At the HSE12s+SOC level, Nb₂HfSrO₈ (space group No. 12) shows a Debye temperature from elastic wave velocities of 324.8 K.
At the GW (G0W0@HSE06) level, GaCdInF₆ (space group No. 149) (ε_biax = +3.6% in the (0001) plane, all other strains zero) shows a theoretical direct band gap of 6.489 eV.
At the HISS level, AlTi₂ (space group No. 194) shows a theoretical bandgap of 0.0 eV.
At the vdW-DF-C09 level, Sr2Cu (space group Pnnm) shows a theoretical bandgap of 0.0 eV.
At the SevenNet-l3i5 (machine-learned potential) level, GaZnPO (space group No. 29) shows a VRH shear modulus G of 32.55 GPa, an aggregate Young's modulus Y (VRH) of 86.36 GPa, a Poisson's ratio (Hill) of 0.327, a polycrystalline longitudinal sound velocity of 5.194 km/s, a transverse sound velocity v_t of the polycrystalline aggregate of 2.635 km/s and a Debye temperature from elastic wave velocities of 348.1 K.
At the DFT (PBEsol) level, AuRb₂Cs₂IBr₂ (space group No. 65) shows a transverse sound velocity v_t of the polycrystalline aggregate of 1.139 km/s and a Debye temperature from elastic wave velocities of 106.0 K.
According to r2SCAN+rVV10, CdZn₂CoMg₂ (space group No. 12) has a magnetization M of 0.2 Bohr magnetons per atom.
At the HLE17 level, Cu₂Ba₂STeSe (space group No. 8) shows a CBM effective mass of 0.57 m_e.
According to SevenNet-0 (machine-learned potential), RhCaO₆I (space group No. 149) has a volume of 14 Å^3/atom.
At the DFT (PBEsol) level, Cs2LiAlCl6 (space group Fm-3m) (at 1 GPa) (remark: without LO-TO splitting) shows a top zone-centre optical mode of 346 cm-1.
According to DFT (r2SCAN), Zn₃Mg₃S₂Se₄ (space group No. 8) (remark: without LO-TO splitting) has a top zone-centre optical mode of 349 cm-1.
At the hybrid DFT (HSE06) level, Cd₂SrTeO₆ (space group No. 148) shows a volume of 14 Å^3/atom.
At the DFT (r2SCAN) level, ordered Sn₀.₂₅Si₀.₁₂₅Ge₀.₆₂₅ (space group No. 8) (remark: without LO-TO splitting) shows a top zone-centre optical mode of 378 cm-1.
According to r2SCAN+D3(BJ), K₄H₂ClBr (space group No. 10) (pressure: 8 GPa) has a softest optical mode frequency at q = 0 (negative if unstable) of 30.34 cm-1, an average electronic part of the relative permittivity of 2.772 and a long-wavelength index of refraction (isotropic average) of 1.665.
According to DFT (PBEsol), Co₄Ti₄YDy (space group No. 65) has a magnetization M of 0.5 Bohr magnetons per atom.
At the MACE-MPA-0 (machine-learned potential) level, W₃Ti₂C₅ (space group No. 38) shows an E_form of -0.2 eV per atom.